Simulation summary

BaCa3P4As4 (Cm) by HSE06 (remark: doubtful: it includes the strain energy of another functional's geometry) → energy of mixing ΔE_mix (reference states: BaPAs and CaPAs, both in space group P21/m) 28.01 meV atom⁻¹
Ba3CaP4As4 (Cm, #8) by HSE06 (remark: doubtful: it includes the strain energy of another functional's geometry) → energy of mixing ΔE_mix (reference states: BaPAs and CaPAs, both in space group P21/m) 20.95 meV atom⁻¹